GGA-PBEsol predicts that orthorhombic intermetallic Ca₂RhCuGa (space group Imm2) has an elastic-constant Debye temperature TD of 294.3 K.
r²SCAN gives tetragonal francium gallium oxide (FrGaO₂) (space group I-42d) an elastic-constant Debye temperature TD of 264.9 K.
HSE gives RbScC2O6 (space group R-3) an elastic-constant Debye temperature TD of 386.7 K.
HSE predicts that monoclinic intermetallic Ca₂Mg₃Pd₂ (space group C2/m) has an elastic-constant Debye temperature TD of 279.5 K.
GGA-PBEsol gives tetragonal intermetallic ZrRuAuZn (space group I-4m2) an elastic-constant Debye temperature TD of 289.1 K.
GGA-PBEsol predicts that CsRbLi2Hg2S4 (space group Cmm2) has an elastic-constant Debye temperature TD of 159.5 K.
GGA-PBEsol gives rhombohedral calcium cadmium oxide (CaCdO₂) (space group R-3m) an elastic-constant Debye temperature TD of 437.1 K.
GGA-PBEsol gives cubic magnesium ruthenium cobalt silicide (MgRuCoSi) (space group F-43m) an elastic-constant Debye temperature TD of 525.5 K.
GGA-PBEsol predicts that rhombohedral potassium rubidium magnesium arsenide (K₃RbMgAs₂) (space group R3m) has an elastic-constant Debye temperature TD of 170.7 K.
GGA-PBEsol predicts that trigonal strontium magnesium phosphide (SrMg₅P₄) (space group P-3m1) has an elastic-constant Debye temperature TD of 433.8 K.
HSE predicts that rhombohedral lanthanum iridium telluride (La₂IrTe) (space group R-3m) has an elastic-constant Debye temperature TD of 205.9 K.
GGA-PBEsol gives tetragonal thallium lithium iridium chloride (Tl₂LiIrCl₆) (space group I4/m) an elastic-constant Debye temperature TD of 135.4 K.
GGA-PBEsol gives tetragonal intermetallic Sc₂TiZn (space group P4/mmm) an elastic-constant Debye temperature TD of 380.4 K.
GGA-PBEsol gives orthorhombic intermetallic TaNi₅ (space group Cmmm) an elastic-constant Debye temperature TD of 439.3 K.
GGA-PBEsol gives monoclinic Al₄Se₃S₂ (space group C2/m) an elastic-constant Debye temperature TD of 383.4 K.
r²SCAN predicts that tetragonal intermetallic NbPt (space group P4/mmm) has an elastic-constant Debye temperature TD of 377.4 K.